Compound; Case; Theory; Remark; Result
aqueous oxidation of the Si-H bond of Si(OH)-H on an edge of a ten-atom cage cut from silicon and capped with H, as on a (100) face (a cluster model of silicon) by H2O2 with F⁻; 3 extra explicit water molecules, etchant 1 M with components pre-complexed, non-lowest alternative, multi-step oxidation; PBE0-D3(BJ)/SMD//B3LYP-D4; this method missed its lab check; overall free-energy barrier ΔG‡ (25 °C, largest climb from the reactants or any earlier minimum) 86.0 kJ mol⁻¹
reaction of H3PO4 with Ti(OH)F2–OTi(OH)3 (model compound for TiO2) that cleaves the Ti–O linkage in aqueous solution; 3 further explicit waters, etchant at 1 mol/L, a second alternative to the lowest path found, a path on which the metal first binds the new group; ωB97M-V/C-PCM//B3LYP-D4; "this method missed its lab check; the metal has fewer neighbors than in many solids, so may react far more easily than its film; the metal may hold too few waters; ωB97M-V's barriers on metals are below measured ones; forms with a further bridge, which can be much lower, were left out"; overall free-energy barrier ΔG‡ (25 °C, largest climb from the reactants or any earlier minimum) 88.0 kJ mol⁻¹
Si-N bond-breaking reaction in wet etching of silicon nitride by aqueous F⁻ (cluster model SiF3-NHSiH3); 6 extra explicit H2O, [etchant] = 1 M, associative alternative to the lowest pathway found; ωB97M-V/SMD//B3LYP-D4; "this method missed its lab check; ωB97M-V's Si-N barriers are far below those from measured etch rates"; overall free-energy barrier ΔG‡ (25 °C, largest climb from the reactants or any earlier minimum) 21.5 kJ mol⁻¹
scission of the Si-N bond of Si(NH2)3-NH2 (a Si3N4 model cluster) by OH⁻ in aqueous solution; no extra explicit waters, [etchant] = 1 mol/L, by an associative mechanism; r2SCAN-D4/SMD//B3LYP-D4; "this method missed its lab check; with so few waters the barrier may be far off; ωB97M-V's Si-N barriers are far below those from measured etch rates"; "overall free-energy barrier ΔG‡ (25 °C, largest climb from the reactants or any earlier minimum) 72.3 kJ mol⁻¹; log₁₀(k_TST/s⁻¹) per bond (25 °C, [etchant] = 1 M) 0.1"
wet-etch step in which HF(aq) cleaves the Ga-O bond of Ga(OH)2(H2O)-OZn(OH)(H2O)2 (a cluster standing in for IGZO, ITO or another oxide of In, Ga, Zn or Sn); 3 additional explicit H₂O, etchant at 1 mol L⁻¹, path starting with binding of the new group at the metal center; r2SCAN-D4/SMD//B3LYP-D4; "this method missed its lab check; the metal has fewer neighbors than in many solids, so may react far more easily than its film; the metal may hold too few waters; ωB97M-V's barriers on metals are below measured ones; forms with a further bridge, which can be much lower, were left out"; "overall free-energy barrier ΔG‡ (25 °C, largest climb from the reactants or any earlier minimum) 37.2 kJ mol⁻¹; log₁₀(k_TST/s⁻¹) per bond (25 °C, [etchant] = 1 M) 6.3"
hydrolysis of the Si-Si bond in Si(SiH3)(OH)2-SiH3 (a cluster model of silicon) in aqueous solution; no added explicit water, 1 mol L⁻¹ etchant, direct reaction path bypassing any adduct; ωB97M-V/SMD//B3LYP-D4; this method missed its lab check; "overall free-energy barrier ΔG‡ (25 °C, largest climb from the reactants or any earlier minimum) 134.9 kJ mol⁻¹; common logarithm of the transition-state theory (TST) rate per bond per second in pure water at 25 °C -10.8"
Ti–O bond scission in Ti(OH)3-OTi(OH)3, a molecular model of TiO2, via acidic hydrolysis with H3O⁺ in water; no additional explicit waters, 1 M etchant, hydrolysis path; PBE0-D3(BJ)/SMD//B3LYP-D4; "this method missed its lab check; the metal has fewer neighbors than in many solids, so may react far more easily than its film; the metal may hold too few waters; with so few waters the barrier may be far off; ωB97M-V's barriers on metals are below measured ones; forms with a further bridge, which can be much lower, were left out"; "overall free-energy barrier ΔG‡ (25 °C, largest climb from the reactants or any earlier minimum) 50.1 kJ mol⁻¹; log₁₀(k_TST/s⁻¹) per bond (25 °C, [etchant] = 1 M) 4.0"
aqueous oxidation of the Ge-Ge bond of GeH-Ge at a corner of a ten-atom cage cut from germanium and capped with H, as on a (111) face (a cluster model of germanium) by HO2⁻; microsolvated by 3 additional H2O, c(etchant) = 1 mol/L, oxidation in multiple steps; r2SCAN-D4/SMD//B3LYP-D4; "this method missed its lab check; ωB97M-V's barriers for Ge and SiGe are far above those from measured etch rates"; "overall free-energy barrier ΔG‡ (25 °C, largest climb from the reactants or any earlier minimum) 86.5 kJ mol⁻¹; log₁₀(k_TST/s⁻¹) per bond (25 °C, [etchant] = 1 M) -2.4"
Si–O scission in Si(OH)3-OH(aq) by F⁻(aq); +1 explicit H2O, [etchant] = 1 M, associative route; PBE0-D3(BJ)/SMD//B3LYP-D4; "this method missed its lab check; with so few waters the barrier may be far off"; "overall free-energy barrier ΔG‡ (25 °C, largest climb from the reactants or any earlier minimum) 61.8 kJ mol⁻¹; log₁₀(k_TST/s⁻¹) per bond (25 °C, [etchant] = 1 M) 2.0"
aqueous oxidation of the Si-H bond of SiH3-H by peracetic acid with HF; one-step oxidation by 1 molar preassociated etchant with 3 added explicit waters; PBE0-D3(BJ)/SMD//B3LYP-D4; this method missed its lab check; "overall free-energy barrier ΔG‡ (25 °C, largest climb from the reactants or any earlier minimum) 116.0 kJ mol⁻¹; log10 of the pseudo-first-order Eyring rate constant per bond in s⁻¹ at 25 °C and 1 mol/L preassociated etchant -7.5"
the aqueous cleavage of the Ge-O bond of GeH(SiH3)2-OH (a cluster model of SiGe) by HF2⁻; 3 further explicit waters, etchant at 1 mol/L, associative path; ωB97M-V/C-PCM//B3LYP-D4; this method missed its lab check; "overall free-energy barrier ΔG‡ (25 °C, largest climb from the reactants or any earlier minimum) 52.2 kJ mol⁻¹; log₁₀(k_TST/s⁻¹) per bond (25 °C, [etchant] = 1 M) 3.6"
aqueous cleavage of the Si-P bond in SiF3-PH2 (cluster model of phosphorus-doped silicon) by HF2⁻; associative attack at 1 molar etchant, with 3 more water molecules included explicitly; ωB97M-V/C-PCM//B3LYP-D4; "this method missed its lab check; rough, as its top isn't a saddle"; "overall free-energy barrier ΔG‡ (25 °C, largest climb from the reactants or any earlier minimum) 39.1 kJ mol⁻¹; log₁₀(k_TST/s⁻¹) per bond (25 °C, [etchant] = 1 M) 5.9"
In-P bond oxidation in an aqueous medium with H2O2 as the oxidizing agent (InP represented by an In(OH)2(H2O)-PH2 cluster); no further explicit waters, etchant at 1 mol/L, an alternative to the lowest path found, multistep oxidation; LC-ωPBE-D3(BJ)/SMD//B3LYP-D4; "this method missed its lab check; the vibrations don't confirm a saddle; the metal has fewer neighbors than in many solids, so may react far more easily than its film; the metal may hold too few waters; ωB97M-V's barriers on metals are below measured ones"; overall free-energy barrier ΔG‡ (25 °C, largest climb from the reactants or any earlier minimum) 151.8 kJ mol⁻¹
aqueous cleavage of the Si-F bond of Si(SiH3)3-F (a cluster model of silicon after a halogen's etch) by HO2⁻ (keeping its O-O bond); 3 extra explicit H2O, [etchant] = 1 M, associative alternative to the lowest pathway found; ωB97M-V/SMD//B3LYP-D4; "this method missed its lab check; rough, as a constrained structure stands in for a saddle"; overall free-energy barrier ΔG‡ (25 °C, largest climb from the reactants or any earlier minimum) 36.9 kJ mol⁻¹
the aqueous cleavage of the Zr-O bond of Zr(OH)3-OZr(OH)3 (a cluster model of ZrO2) by HF2⁻; 1 further explicit water, etchant at 1 mol/L, a path on which the metal first binds the new group; LC-ωPBE-D3(BJ)/SMD//B3LYP-D4; "this method missed its lab check; the metal has fewer neighbors than in many solids, so may react far more easily than its film; the metal may hold too few waters; with so few waters the barrier may be far off; ωB97M-V's barriers on metals are below measured ones; forms with a further bridge, which can be much lower, were left out"; "overall free-energy barrier ΔG‡ (25 °C, largest climb from the reactants or any earlier minimum) 56.1 kJ mol⁻¹; log₁₀(k_TST/s⁻¹) per bond (25 °C, [etchant] = 1 M) 3.0"
cleavage of the Si–O bond of a Si(OH)2-O unit in the ring cluster Si(OH)2O(SiH2O)3 (modelling SiO2) by H3PO4 in the presence of H3O⁺ in aqueous solution; associative mechanism, not the lowest pathway located, 3 additional explicit waters, preformed etchant complex at 1 mol/L; LC-ωPBE-D3(BJ)/SMD//B3LYP-D4; this method missed its lab check; overall free-energy barrier ΔG‡ (25 °C, largest climb from the reactants or any earlier minimum) 68.7 kJ mol⁻¹
aqueous-phase hydrolysis of the Zn-S linkage by water in the Zn(OH)(H2O)2-SH cluster representing ZnS; extra explicit H2O: 3, medium: pure water, reaction: hydrolysis; r2SCAN-D4/SMD//B3LYP-D4; "this method missed its lab check; the metal has fewer neighbors than in many solids, so may react far more easily than its film; the metal may hold too few waters; ωB97M-V's barriers on metals are below measured ones"; "overall free-energy barrier ΔG‡ (25 °C, largest climb from the reactants or any earlier minimum) 63.7 kJ mol⁻¹; common logarithm of the transition-state theory (TST) rate per bond per second in pure water at 25 °C 1.6"
aqueous-phase water attack that cleaves the Si-O bond of a low-k carbon-doped oxide model (the Si(CH3)2(OH)-OH cluster); +3 explicit H2O, pure H2O, associative; DLPNO-CCSD(T)/CBS//B3LYP-D4 plus ωB97M-V/SMD solvation; this method missed its lab check; "overall free-energy barrier ΔG‡ (25 °C, largest climb from the reactants or any earlier minimum) 146.9 kJ mol⁻¹; common logarithm of the transition-state theory (TST) rate per bond per second in pure water at 25 °C -12.9"
the aqueous cleavage of the Si-H bond of Si(SiH3)F2-H (a cluster model of silicon) by NH2O⁻; 3 further explicit waters, etchant at 1 mol/L, an alternative to the lowest path found, associative path; ωB97M-V/C-PCM//B3LYP-D4; "this method missed its lab check; rough, as a constrained structure stands in for a saddle"; overall free-energy barrier ΔG‡ (25 °C, largest climb from the reactants or any earlier minimum) 61.2 kJ mol⁻¹
breaking of the Ti-O bond in a cluster model of TiO2, Ti(OH)3-OTi(OH)3, on reaction with F⁻ in the aqueous phase; 1 further explicit water, etchant at 1 mol/L, an alternative to the lowest path found, a path on which the metal first binds the new group; r2SCAN-D4/SMD//B3LYP-D4; "this method missed its lab check; the metal has fewer neighbors than in many solids, so may react far more easily than its film; the metal may hold too few waters; with so few waters the barrier may be far off; ωB97M-V's barriers on metals are below measured ones; forms with a further bridge, which can be much lower, were left out"; overall free-energy barrier ΔG‡ (25 °C, largest climb from the reactants or any earlier minimum) 48.4 kJ mol⁻¹
aqueous-phase scission of the tungsten–oxygen bond in WO2(OH)-OWO2OH (a molecular model for WO3) by the H2PO4⁻ ion; alternative path (not the lowest found) with the incoming ligand adding to the metal first, 3 extra explicit waters, 1 M etchant; ωB97M-V/C-PCM//B3LYP-D4; "this method missed its lab check; the metal has fewer neighbors than in many solids, so may react far more easily than its film; the metal may hold too few waters; ωB97M-V's barriers on metals are below measured ones; forms with a further bridge, which can be much lower, were left out"; overall free-energy barrier ΔG‡ (25 °C, largest climb from the reactants or any earlier minimum) 52.6 kJ mol⁻¹
the aqueous cleavage of the Si-N bond of Si(NH2)3-NH2 (a cluster model of silicon nitride) by acid hydrolysis with H3O⁺; 2 further explicit waters, etchant at 1 mol/L, associative path; LC-ωPBE-D3(BJ)/SMD//B3LYP-D4; "this method missed its lab check; ωB97M-V's Si-N barriers are far below those from measured etch rates"; "overall free-energy barrier ΔG‡ (25 °C, largest climb from the reactants or any earlier minimum) 39.0 kJ mol⁻¹; log₁₀(k_TST/s⁻¹) per bond (25 °C, [etchant] = 1 M) 6.0"
the aqueous oxidation of the Al-Sb bond of AlCl2(H2O)-SbH2 (a cluster model of AlSb) by H2O2; 3 further explicit waters, etchant at 1 mol/L, multistep oxidation; ωB97M-V/SMD//B3LYP-D4; "this method missed its lab check; the metal has fewer neighbors than in many solids, so may react far more easily than its film; the metal may hold too few waters; ωB97M-V's barriers on metals are below measured ones"; "overall free-energy barrier ΔG‡ (25 °C, largest climb from the reactants or any earlier minimum) 44.1 kJ mol⁻¹; log₁₀(k_TST/s⁻¹) per bond (25 °C, [etchant] = 1 M) 5.1"
Si–O bond scission in Si(OH)2F-OSi(OH)3, a molecular model of SiO2, via acidic hydrolysis with H3O⁺ in water; no extra explicit waters, [etchant] = 1 mol/L, by an associative mechanism; LC-ωPBE-D3(BJ)/SMD//B3LYP-D4; "this method missed its lab check; with so few waters the barrier may be far off"; "overall free-energy barrier ΔG‡ (25 °C, largest climb from the reactants or any earlier minimum) 97.2 kJ mol⁻¹; log₁₀(k_TST/s⁻¹) per bond (25 °C, [etchant] = 1 M) -4.2"